* α-cristobalite SiO2(101) surface with a single-silanol density of 4.9 nm⁻², reaction O-H* + Co(acac)3 → O-Co(acac)2* + Hacac (first ligand exchange), 1.63 nm² supercell: HSE06-D3(BJ)//r2SCAN+rVV10 (remark: r2SCAN+rVV10 missed its lab check on barriers; a structure isn't fully relaxed; its electronic state is in doubt; the saddle may be that of another motion) activation barrier from the adsorbed state 1.32 eV, apparent activation energy (TS relative to the separated reactants) -0.12 eV, reverse activation barrier measured from the adsorbed final state 1.06 eV
* Ge(111):H (1 H per top Ge), etch step (*Ge)GeH(OH)2 + HF(g) + H2O(g) → *GeH + GeHF(OH)2(g) + H2O(g) (HF breaking the last Ge-Ge back bond, with H2O as the proton's relay), cell area 1.25 nm²: HSE06-D3(BJ)//r2SCAN+rVV10 with a ωB97M-V cluster correction (remark: r2SCAN+rVV10 missed its lab check on barriers) energy barrier from the adsorbed reactants to the transition state 1.80 eV, E(TS) − E(separated reactants) 0.78 eV, E(TS) − E(adsorbed products) 1.38 eV, overall energy barrier (largest increase from any state to a subsequent one, including desorption) 1.80 eV